First-principles data

## free-standing α-Al2O3(0001) thin film (corundum, R-3c, 7 cation layers), Miller indices w.r.t. a = 4.8, b = 4.8, c = 13.0 Å, 2 by 2 supercell, clean, 1 Ga_Al per 78 Å², dopants in the middle of the film
one-shot HSE06 on r2SCAN+rVV10 orbitals and geometries results
remark: not checked against measurements; the k-mesh can miss a band edge
ionization potential (IP) at the face with the higher vacuum level: 7.50 eV
surface ionization potential on the side where the vacuum level lies lower: 7.42 eV
EEA on the high-vacuum-level side of the film: 1.26 eV
EA (lower-vacuum-level face): 1.18 eV
theoretical VBM–CBM gap (counting any surface states): 6.24 eV

## gaseous AlH2(NEtMe), name: (ethylmethylamido)dihydridoaluminium
binary-encounter-Bethe (BEB) theory on G0W0 levels//ωB97X-D3(BJ) results
remark: not checked against measurements
electron energy at the peak of the ionisation cross section: 69 eV

## tetragonal O3PbTi (P4mm, tetragonal), Au_Ti defect
DFT-HSE06 results
highest stable defect charge state: 1 e
lower limit of the stable charge states: -3 e

## OH adsorbed on Rh(211) precovered with 1.7 hfac per nm², 1.78 nm² cell, hfac: hexafluoroacetylacetonate
optB88-vdW//rev-vdW-DF2 results
remark: the same calculation in rev-vdW-DF2 missed its lab check on clean surfaces; the layer has a lower arrangement that the search missed; the search may have missed a lower arrangement of the layer; the clean surface's cell may differ in width
change in adsorption energy relative to the clean surface (positive = weaker binding): -0.03 eV

## amorphous In-Ga mixed oxide with a molar In-to-Ga ratio of 1:2, Ga atom (bonded to 4 O; 3.89 Å from the defect) at interstitial H (charge -1; as a hydroxyl; nearest metals Ga at 2.4 Å, Ga at 2.4 Å, Ga at 2.5 Å, In at 2.6 Å and Ga at 3.1 Å)
HSE06 on r2SCAN geometries results
remark: such values missed their lab check; a learned potential made the glass; metals trap two of the electrons, and in HSE06 such forms are almost never as stable as charge +1; includes a lasting rearrangement of the glass
gallium-71 quadrupolar coupling C_Q: -11.5 MHz

## amorphous HfOF2 (a-HfOF2), reaction Hf* + 4 F* + 3 HI(g) → Hf vacancy + HfFI3(g) + 3 HF(g) at a top Hf atom (originally bonded to 6 F), in-plane supercell area: 1.39 nm2
ωB97M-V//r2SCAN+rVV10 results
remark: r2SCAN+rVV10 missed its lab check on which materials etch; one site of one small amorphous model
overall reaction energy per atom removed: 4.07 eV

## post-reaction complex of the abstraction Ta(CH3O)5 + O → Ta(CH3O)4(HCHO) + OH in the gas phase, total spin 1
PBE0-D3(BJ)//ωB97X-D3(BJ) results
remark: not checked against measurements
ΔH_298 with respect to the isolated reactants: -154.8 kJ/mol

## amorphous indium gallium zinc oxide with an atomic ratio of In:Ga:Zn = 1:3:6, O atom (bonded to 1 Ga and 3 Zn at 1.87 to 2.11 Å), sample 7, generated by quenching, no defect introduced
DFT-r2SCAN results
remark: such values missed their lab check; a learned potential made the glass
NQCC C_Q for ¹⁷O: 2.70 MHz
quadrupolar asymmetry parameter ηQ: 0.75

## gas-phase reaction HfCpCl3 + HOSiH2OSiH2OH → Hf(OSiH2OSiH2OH)CpCl2 + HCl, second reactant: a molecular model of a pair of neighbouring silanols; surface modeled: silica
ωB97X-D3(BJ) results
remark: the new group bends back onto the metal, which a surface may not allow
entropy of reaction at 298 K and 1 bar: -71.1 J/(mol K)
reaction zero-point energy change ΔE_ZPE: -8.0 kJ/mol

## h-BN (P63/mmc), N on B's site, at the measured lattice, charge -1, spin 1/2, about Cs symmetry, nucleus: B with 3 N at 1.38 to 1.48 Å, 2.84 Å from the atom with the most spin, mean of 2 alike
DFT-HSE06 results
remark: a lower, rearranged state exists; in a test radical the isotropic part was over 25% off the all-electron value
¹¹B Fermi contact term A_iso: -3.07 MHz
dipolar hyperfine coupling T of ¹¹B (A∥ = a_iso + 2T): -1.32 MHz

## gaseous Sc(NEtMe)2(OH), name: bis(ethylmethylamido)(hydroxo)scandium
ωB97M-V//ωB97X-D3(BJ) results
E(cation, rearranged minimum) − E(cation, neutral geometry): -0.77 eV

## AuSn (P63/mmc, hexagonal), NiAs-type phase, under pure shear stress on (0001) along [2-1-10]
DFT-r2SCAN results
remark: this method missed its lab check; in r2SCAN an instability sets in before the peak
ideal shear strength (first maximum of the true stress): 3.90 GPa
normalized ideal shear strength τ_max/G: 0.141

## the reaction CH3CH2OH* → CH3CHOH* + H* on Ir(111) precovered with 1.9 hfac per nm², 1.61 nm² cell, hfac: hexafluoroacetylacetonate
optB88-vdW//rev-vdW-DF2 results
remark: not checked against measurements
reaction energy for separately adsorbed reactants and products: 0.19 eV

## decomposition of Si2H6* to SiH3SiH2* + H* over silicon-terminated TaSi2(10-12) with preadsorbed bromine (7.9 atoms/nm²), periodic surface cell of 1.53 square nanometres
harmonic transition-state theory on optB88-vdW//rev-vdW-DF2 results
remark: the same calculation in rev-vdW-DF2 missed its lab check on clean surfaces' barriers; the layer has a lower arrangement that the search missed; the saddle has no imaginary mode on a rigid slab; the surface itself rearranges; the layer rearranges into a higher form than its reference, and a lower one may exist; may include a further rebuilding of the surface; DFT didn't follow the whole path
log10(reaction probability per collision from the gas) at 300 °C, site blocking by the layer ignored: -11.4

## layered hexagonal (held flat) AlN with Mg on 25% of the cation sites and Zr on 25% of the cation sites, with the dopants filling whole columns along c, fully relaxed Al24Mg12Zr12N48 supercell
DFT-r2SCAN results
remark: not checked against measurements
lattice parameter a: 3.463 Å
c: 4.450 Å

## Ti diffusion along the Σ3(112)[1-10] symmetric tilt GB in bcc W
RPBE results
remark: the same calculation in r2SCAN missed its lab check
ΔE for moving the solute from its most stable bulk W site to the segregation site (negative = downhill): 0.14 eV

## amorphous indium gallium zinc oxide with an atomic ratio of In:Ga:Zn = 10:1:1, O atom (bonded to 3 In; 3.08 Å from the defect) at an O vacancy (charge 0; the missing O was bonded to 2 In and 1 Ga; nearest metals In at 1.7 Å, Ga at 1.8 Å, In at 2.6 Å, Zn at 3.7 Å and Ga at 3.8 Å)
DFT-r2SCAN results
remark: not checked against measurements; a learned potential made the glass; with the core hole its sign may differ
O 1s binding energy shift without final-state effects, relative to the O average in the defect-free film: 0.35 eV
O 1s BE shift (initial state only, same atom, defective minus pristine): 0.25 eV

## threefold-coordinated C with one dangling bond and three C neighbours, near the SiO2/diamond(111) interface, 0.7 Å into the diamond from interface 1, total charge 0, reaction: C• + H2 → C-H + H
DFT-r2SCAN results
remark: one path at one site in one model; only H's modes are counted; not checked against measurements
change in forward barrier height due to zero-point energy, for hydrogen: -0.047 eV
forward-barrier shift from zero-point motion with deuterium: -0.033 eV
ZPE correction to the reverse activation energy (H): -0.059 eV
change in reverse barrier height due to zero-point energy, D case: -0.041 eV
ΔE_ZPE (reaction, H): 0.012 eV
ZPE correction to the reaction energy (D): 0.008 eV

## third intermediate in the aqueous cleavage of the Ge-N bond of GeF3-NH2 (a cluster model of the oxidised surface of a nitride of Ge) by water, 3 further explicit waters, in pure water, associative path; at this point: adduct
B3LYP-D4/C-PCM results
d(Ge–N) for the bond to the leaving group: 1.944 Å
new Ge–O bond length: 1.760 Å
angle subtended at the central atom by the added group and the leaving group: 122 degrees

## zinc blende CSi, vanadium incorporated on the Si sublattice, 3C polytype, charge -1, spin 1, about Td symmetry, nucleus: V with 4 C at 2.02 Å, part of the defect and with the most spin
DD-PBE0 on HSE06 geometries results
spin-up minus spin-down electron count in the atom's Voronoi cell: 1.828 electrons

## amorphous In-Ga mixed oxide with a molar In-to-Ga ratio of 1:5, Ga atom (neighbours O at 1.78, 1.91 and 1.92 Å; H at 1.59 Å; nearest metal Ga at 2.97 Å; 1.59 Å from the defect) at an O vacancy holding one H (charge +1; as H on metal; the missing O was bonded to 4 Ga; nearest metals Ga at 1.9 Å, Ga at 2.2 Å, Ga at 2.3 Å, Ga at 2.5 Å and Ga at 3.3 Å)
HSE06 ΔSCF on r2SCAN geometries results
remark: not checked against measurements; a learned potential made the glass; without the cell's charged background, about 0.2 eV higher per unit of positive charge
Ga 2p core-level binding energy shift relative to the Ga average in the defect-free film: -0.13 eV

## the aqueous cleavage of the Si-O bond of Si((CH2)3NH2)(OH)2-OSiH3 (a cluster model of a low-k film or a silane's monolayer) by acid hydrolysis with H3O⁺, 3 further explicit waters, etchant at 1 mol/L, an alternative to the lowest path found, associative path
r2SCAN-D4/SMD//B3LYP-D4 results
remark: this method missed its lab check
Δ‡G at 25 °C (greatest increase from the reactants or any preceding local minimum): 85.0 kJ/mol

## additional Ge atom in phosphosilicate glass (PSG) containing one P atom for every eight Si atoms, charge state 0, averaged over the lowest-energy site in each cell
DD-PBE0 on r2SCAN geometries results
remark: not checked against measurements; the glass is a bond-switching model
formation energy with μ_Ge set to the energy of an isolated Ge atom: -1.77 eV

## clean Si(100)-p(2×2) (buckled dimers) + 10.2 Cl/nm², one impact of a neutral 15 eV Ar atom, incidence normal to the surface, impact site 0.1 Å from the uppermost Si atom, passing 1.85 Å from Cl sitting 1.0 Å above the top and 0.10 Å from Si sitting at the top, target at 0 K
PBEsol on r2SCAN geometries results
remark: not checked against measurements; one trajectory, not a mean
reaction energy for initial slab + free projectile → relaxed slab + outgoing species at rest: 2.56 eV